DFT results

InAlPBi [P3m1]; SevenNet-l3i5 (machine-learned potential); ΔE$_{f}$ -0.10 eV per atom
YTlSeTe [P-6m2]; PET-OMat-S (machine-learned potential); ΔE$_{f}$ -1.23 eV per atom